With GGA-PBEsol, we obtain for the (001) surface of AuSb2 [Pa-3] (10.0 Å film) a workfunction of 4.33 eV.